We ran harmonic transition-state theory on optB88-vdW//rev-vdW-DF2 on the reaction CH* → C* + H* on Co/Si-terminated CoSi(100) precovered with 15.4 Si per nm² (slab cell with a surface area of 1.17 nm²) (remark: the same calculation in rev-vdW-DF2 missed its lab check on clean surfaces' barriers) and found that its log10(k$_{1}$/s⁻¹), forward step, T = 200 °C is -8.1, its log10(k$_{1}$/s⁻¹), forward step, T = 300 °C is -4.3 and its log10(k$_{1}$/s⁻¹), forward step, T = 400 °C is -1.7.
When the aqueous cleavage of the Si-Si bond of Si(OH)3-Si(SiH3)2GeH3 (a cluster model of SiGe) by water (3 further explicit waters, in pure water, associative path) is calculated with ωB97M-V/SMD//B3LYP-D4 (remark: this method missed its lab check), the electronic energy of the reactant complex relative to the isolated reactants is -49.5 kJ mol⁻¹, the electronic energy of the Si–O bond-forming first transition state with respect to the separated reactants is -4.6 kJ mol⁻¹, the electronic energy of the first intermediate (adduct) relative to the separated reactants is -12.4 kJ mol⁻¹, the electronic energy of TS2 (Si–Si bond cleavage) relative to separated reactants is 28.3 kJ mol⁻¹, the ΔE$_{elec}$ of INT2 (bond broken, new group on the center) vs. separated reactants is 4.0 kJ mol⁻¹ and the relative electronic energy of TS3 (H transfer, separated reactants set to zero) is 36.1 kJ mol⁻¹.
We ran r²SCAN on an O atom (bonded to 2 In and 1 Ga; 3.31 Å from the defect) at an O vacancy holding two H (charge +2; as one H on metal and a hydroxyl; the missing O was bonded to 3 Ga; nearest metals Ga at 2.0 Å, Ga at 2.1 Å, Ga at 2.3 Å, Ga at 2.8 Å and Ga at 3.1 Å) in a-InGaO (In:Ga = 1:2) (remark: such values missed their lab check; a learned potential made the glass) and found that its ¹⁷O quadrupolar coupling constant C_Q is 6.60 MHz and its η (EFG) is 0.18.
When the magnesium–indium complex (MgGa–InGa) in monoclinic gallia (charge +1, spin 1, on the Ga site with 6 O at a mean 2.00 Å and the Ga site with 6 O at a mean 2.00 Å, about C1 symmetry, nucleus: Ga with 6 O at 1.93 to 2.10 Å, 4.93 Å from the atom with the most spin) is calculated with HSE06, the nuclear quadrupole coupling constant (NQCC) of gallium-69 is 19.9 MHz, the quadrupole asymmetry parameter is 0.13, the net unpaired spin inside the atomic Voronoi polyhedron is -0.006 electrons, the s-projected spin magnetization within the atom's PAW sphere is -0.003 electrons and the N$_{p}$↑ − N$_{p}$↓ in the atom's PAW sphere is -0.005 electrons.
When ruthenium at an interstitial site ($\mathrm{Ru_{i}}$) in ordered Mg$_{0.5}$Zn$_{0.5}$Se [P$\bar{4}$m2] (ordered compound, μ$_{i}$ set to the pure elements) is calculated with r2SCAN+rVV10 with HSE06 band edges (remark: a lower state may be missing; not checked against measurements), the midgap formation energy is 3.25 eV and the lowest-formation-energy charge state at midgap is 1 e.
When the gas-phase ligand exchange Co(Me-amd)2 + SiH2Cl2 → Co(Me-amd)Cl + SiH2ClN(C(CH3)(NCH3))(CH3) (Me-amd: N,N'-dimethylacetamidinate) is calculated with ωB97M-V//ωB97X-D3(BJ) (remark: not checked against measurements), the ΔH$_{rxn}$ at 298 K is -23.5 kJ mol⁻¹, the Δ$_{r}$G(100 °C, 1 bar) is -30.3 kJ mol⁻¹, the Δ$_{r}$G(200 °C, 1 bar) is -32.0 kJ mol⁻¹, the Δ$_{r}$G(300 °C, 1 bar) is -33.7 kJ mol⁻¹ and the Δ$_{r}$G(400 °C, 1 bar) is -35.3 kJ mol⁻¹.
When the band of the antisymmetric C-H stretch of CH3 bonded to Si (2 modes per cell) at the reacting site before the step SiH2CH3* → SiH* + CH4(g) (at two bonded surface atoms (Si-SiH2CH3 and Si-H)) on otherwise H-saturated Si(110) surface (1.3 nm² per periodic cell) is calculated with r2SCAN+rVV10 (remark: not checked against measurements), the IR intensity per cell from the dynamic dipole normal to the surface is 1.4 km/mol.
When osmium substituting for silicon (OsSi) in α-quartz silicon(IV) oxide [P3$_{2}$21] (charge +2, spin 1, about C2 symmetry, nucleus: O with 1 Si at 1.74 Å and 1 Os at 1.78 Å, 1.78 Å from the atom with the most spin, mean of 2 alike) is calculated with r2SCAN on HSE06 geometries (remark: the ground state is unsure), the eQV_zz/h at the ¹⁷O nucleus is -6.40 MHz and the net unpaired spin inside the atomic Voronoi polyhedron is 0.238 electrons.
When gaseous Ta(NEt)Br3 (name: tribromo(ethylimido)tantalum) is calculated with binary-encounter-Bethe (BEB) theory on G0W0 levels//ωB97X-D3(BJ) (remark: not checked against measurements), the maximum total electron ionization cross section σ$_{max}$ is 25.2 Å² and the electron energy at the peak of the ionisation cross section is 66 eV.
When the band of the bend of NH bonded to three Al (4 modes per cell) at the reacting site before the step N-H* + HfCl4 → N-HfCl3* + HCl on (NH$_{2}$ + H)/AlN(10$\bar{1}$0) at full coverage (one NH$_{2}$ atop each surface Al, one H atop each surface N) (0.9 nm² per periodic cell) is calculated with PBEsol, the mean harmonic wavenumber weighted by IR intensity is 953 cm-1.
When tantalum substituting for lanthanum (TaLa) in rhombohedral lanthanum aluminum oxide is calculated with r2SCAN with HSE06 band edges (remark: a further charge may be stable), the maximum stable charge state is 2 e and the lowest stable charge state is -1 e.
We ran rev-vdW-DF2 on one Hf atom filling a single Al vacancy 4.2 Å beneath the Al/Ru-terminated (110) facet of RuAl and found that its vertical position of Hf above the clean surface's outermost atoms is -4.19 angstrom, its deviation of the hafnium atom from the regular lattice position is 0.02 angstrom, its Hf–Ru NN distance is 2.65 angstrom, its Hf–Al NN distance is 2.99 angstrom, its QTAIM charge of Hf is 1.41 e and its largest atomic displacement in the host lattice is 0.11 angstrom.
When atomic silicon adsorbed on the Si-terminated (112) surface of MoSi$_{2}$ in the C11b structure (terminating atoms displaced, lowest energy found at the periodicity of the truncated bulk) is calculated with r²SCAN (remark: not checked against measurements; a lower path may exist; may depend on the cell's size; this form of the face wouldn't be stable in equilibrium), the Vineyard prefactor for hopping along [11$\bar{1}$] is 5.1 THz and the absolute value of the imaginary vibrational frequency at the transition state, along [11$\bar{1}$] is 3.6 THz.
When gaseous MoCl(CO)3 (name: tricarbonylchloromolybdenum) is calculated with G0W0@ωB97X-D3(BJ)//ωB97X-D3(BJ) (remark: not checked against measurements), the binding energy of the occupied level numbered 7 from the HOMO, degenerate sets counted once is 12.7 eV, the binding energy of the occupied level numbered 8 from the HOMO, degenerate sets counted once is 15.2 eV, the binding energy of the occupied level numbered 9 from the HOMO, degenerate sets counted once is 15.6 eV, the binding energy of the occupied level numbered 10 from the HOMO, degenerate sets counted once is 16.0 eV, the binding energy of the occupied level numbered 11 from the HOMO, degenerate sets counted once is 16.3 eV and the binding energy of the occupied level numbered 12 from the HOMO, degenerate sets counted once is 16.7 eV.
When Si on Al's site next to Zr on Al's site in alpha-Al2O3 [R-3c] (charge +1, spin 1/2, about C1 symmetry, nucleus: Zr with 6 O at 1.99 to 2.19 Å, part of the defect and with the most spin) is calculated with HSE06 (remark: not checked against measurements; this charge is never the stable one), the e²qQ/h (⁹¹Zr) is -46.5 MHz and the quadrupole asymmetry parameter is 0.53.
We ran rev-vdW-DF2 on the band of the antisymmetric C-H stretch of CH3 bonded to N (the higher in wavenumber of 2 such; 10 modes per cell) at the reacting site after the step Hf(NMe2)4 → Hf(NMe2)3* + NMe2* on bare Al(111) (1.1 nm² cell) (remark: not checked against measurements; the product may have lower forms) and found that its IR intensity per cell from the dynamic dipole normal to the surface is 48 km/mol.
We ran CCSD(T) with measured sublimation enthalpies on WCl$_{5}$(g) + 5/2 CH$_{3}$OH(g) → W(s) + 5/2 HCHO(g) + 5 HCl(g) and found that its ΔH$_{rxn}$(298 K) is 2.27 eV.
When SiH$_{2}$Cl$_{2}$* → SiH$_{2}$Cl* + Cl* on Ni/Si-terminated NiSi(111) with 8.6 preadsorbed CO per nm² (slab cell with a surface area of 1.16 nm²) is calculated with RPBE//rev-vdW-DF2 (remark: the barrier may be too high, as the path starts above the reactants' lowest state; the layer rearranges into a higher form than its reference, and a lower one may exist; the clean surface's value is doubtful; it binds differently on the clean surface), the change in apparent activation energy relative to the clean surface, both measured from the gas phase is 3.59 eV.
When a Ga atom (bonded to 5 O; 3.68 Å from the defect) at an O vacancy (charge 0; the missing O was bonded to 2 In and 1 Ga; nearest metals In at 1.5 Å, In at 1.8 Å, Ga at 2.2 Å, In at 3.6 Å and Ga at 3.7 Å) in amorphous In-Ga-Zn-O (In:Ga:Zn = 3:2:1) is calculated with r²SCAN (remark: not checked against measurements; a learned potential made the glass; the structure isn't a minimum in HSE06; with the core hole its sign may differ), the Ga 1s XPS binding energy shift (initial-state approximation) referenced to the mean of all Ga sites in the defect-free film is -0.08 eV and the Ga 1s binding energy shift without final-state effects, relative to the same atom in the absence of the defect is 0.16 eV.
When the vapor-phase conversion of SiHCl$_{3}$ and GeH$_{4}$ into SiH$_{2}$Cl$_{2}$ and GeH$_{3}$Cl by exchange of ligands is calculated with CCSD(T)//ωB97X-D3(BJ) (remark: not checked against measurements; its basis overbinds saddles with such heavy atoms, so the barrier is probably too low), the 298 K activation enthalpy for the singlet channel measured from the separated-reactant asymptote is 208.0 kJ mol⁻¹.
When Be-doped rock-salt SrO (2 Be replacing Sr in 16 formula units) (one SQS supercell relaxed to zero stress, P$\bar{1}$ symmetry, a$_{pc}$ ≤ b$_{pc}$ ≤ c$_{pc}$, monodomain, fixed-strain response at T = 0 K) is calculated with r2SCAN+rVV10 with PBEsol's Born charges and ε∞ (remark: this method missed its lab check), the isotropic average of the static dielectric tensor is 14.1, the static κ along the a axis is 13.8, the static κ along the b axis is 13.7 and the ε$_{c}$(0) is 14.6.
When a shorted capacitor of polar (Pca21) Hf0.5Zr0.5O2 (001) between RuAl(110) electrodes (8 cation planes thick, ordered alloy, CsCl-type RuAl strained to fit the film, abrupt single-domain model, polarization counted from cubic fluorite, with 1/2 F added for each outermost cation at its top interface, at the top electrode) is calculated with PBEsol on r2SCAN+rVV10 geometries (remark: the same calculation in r2SCAN+rVV10 missed its lab check; includes any change in the interface's bonding), the Φ$_{n}$(P away from electrode) − Φ$_{n}$(P toward electrode) is -0.56 eV.
When the strontium–carbon complex (SrHf–CO) in ferroelectric orthorhombic hafnium dioxide (charge +1, at a 3-fold site of O, C1 symmetry, local vibrational mode: the 2nd highest of 2, an asymmetric O-C-O stretch) is calculated with r²SCAN, the mode kinetic energy fraction on the defect C is 0.65, the mode kinetic energy fraction on O at 1.42 Å from the defect's C is 0.25 and the mode kinetic energy fraction on O at 1.39 Å from the defect's C is 0.06.
We ran B3LYP-D4/C-PCM with no outer waters on [Sr(NO$_{3}$)(OH)(H$_{2}$O)$_{6}$](aq) (distorted dodecahedral, singlet, ligand bound by 1 O; ligand, in any protonation state: nitrate) and found that its Sr–O(ligand) distance is 2.574 angstrom, its shortest Sr–O(water) distance is 2.558 angstrom, its largest Sr–O$_{w}$ bond distance is 2.648 angstrom and its Sr–OH distance is 3.052 angstrom.
When the elementary step *CH$_{3}$CH(CH$_{3}$)OH → *CH$_{3}$C(CH$_{3}$)OH + *H on Ru(0001) in the presence of 1.9 adsorbed MeCp per nm² (slab cell with a surface area of 1.59 nm²) is calculated with r2SCAN+rVV10//rev-vdW-DF2 (remark: the same calculation in rev-vdW-DF2 missed its lab check on clean surfaces' barriers; the clean surface's cell may differ in width), the change in apparent activation energy relative to the clean surface, both measured from the gas phase is 0.29 eV.
We ran PBE0-D3(BJ)/SMD//B3LYP-D4 on OH⁻ attack on the Si-C bond of SiH-CH$_{2}$ at one corner of cage Si$_{4}$(CH$_{2}$)$_{6}$, the remaining corners capped with H, in water (cluster model of SiC) (3 additional explicit water molecules, 1 M etchant, direct pathway without adduct formation) (remark: this method missed its lab check) and found that its Gibbs energy of activation at 25 °C taken as the largest increase from the reactants or any preceding minimum is 140.2 kJ mol⁻¹ and its log10 of the pseudo-first-order Eyring rate constant per bond in s⁻¹ at 25 °C and 1 mol/L etchant is -11.8.
We ran ωB97M-V//ωB97X-D3(BJ) on the gas-phase ion-pair formation e⁻ + As(NEtMe)2(OH) → As(NEtMe)2⁺ + OH⁻ + e⁻ (remark: not checked against measurements) and found that its minimum energy thermochemically required for the reaction at 0 K is 7.68 eV.
When an O vacancy with added F near the interface of Al2O3 on In-terminated InP(001) (0.1 Å into the amorphous Al2O3 from interface 1, the upper cation-terminated (001) face of InP against Al2O3) is calculated with HSE06 (remark: one site in one model; one charge is only metastable; includes a wider rearrangement of the stack; this method missed its lab check), the (+1/0) charge transition level above the VBM of InP is 1.69 eV and the (0/-1) charge transition level above the VBM of InP is 1.80 eV.
When the band of the Si-H stretch of SiH2 bonded to N and O (the higher in wavenumber of 2 such; one mode per cell) at the reacting site before the step O-SiH2(NHtBu)* + H2O → O-SiH2(OH)* + tBuNH2 (earlier: SiH2(NHtBu)2 binds at O-H and loses NHtBu as tBuNH2) on amorphous InGaZnO$_{4}$ with a surface OH density of 6.9 nm⁻² (1.2 nm² per periodic cell) is calculated with r2SCAN+rVV10 (remark: such values missed their lab check in r2SCAN+rVV10; one small patch, and a learned potential made the glass), the harmonic frequency ω is 2243 cm-1, the anharmonic vibrational frequency in the Morse approximation is 2167 cm-1 and the ω$_{harm}$ (D in place of H) is 1614 cm-1.
When the gas-phase oxygen transfer TaHCp2 + N2O → TaH(O)Cp2 + N2 is calculated with transition-state theory with Eckart tunneling on PW6B95-D3(BJ)//ωB97X-D3(BJ) (remark: the same calculation in ωB97M-V missed its lab check on rates; needs a change of spin, so may be far slower; another path, which needs no crossing of spins, may set the rate; overstated, as the saddle lies below the reactants; strong spin-orbit coupling is left out; a far lower saddle may exist), the log10 of the singlet-channel high-pressure limiting rate coefficient in cm³ molecule⁻¹ s⁻¹ at 100 °C is -12.9, the log10 of the singlet-channel high-pressure limiting rate coefficient in cm³ molecule⁻¹ s⁻¹ at 200 °C is -13.3, the log10 of the singlet-channel high-pressure limiting rate coefficient in cm³ molecule⁻¹ s⁻¹ at 300 °C is -13.5 and the log10 of the singlet-channel high-pressure limiting rate coefficient in cm³ molecule⁻¹ s⁻¹ at 400 °C is -13.6.
We ran r2SCAN+rVV10 on acetic acid adsorbed on Ge(111), with one H on each top Ge atom (coverage 0.80 per nm², intact) (remark: not checked against measurements) and found that its adsorption energy E$_{ads}$ (negative = exothermic) is -0.24 eV.
We ran PBEsol ΔSCF on r2SCAN+rVV10 geometries on a surface Si atom (bonded to 3 N, and to F of the adsorbate; 0.2 Å below the adsorbate-free surface's top heavy atom; Si-N 1.68 to 1.77 Å, Si-adsorbate F 1.57 Å; one of 3 alike) beside reacted octafluorocyclobutane (split into C4F5 (on N and Si) and 3 × F (on Si)) on bare (0001) β-Si$_{3}$N$_{4}$ (surface concentration Γ = 0.67 nm⁻²) (remark: its lab check passed, but had no case like this; the surface is metastable, as it has a lower form; other products may be lower) and found that its Si 2p3/2 binding energy (referenced to the vacuum level of the adsorbate-free surface, calibrated to one measured line) is 106.56 eV and its Si 2p3/2 binding energy shift relative to the substrate peak is -0.16 eV.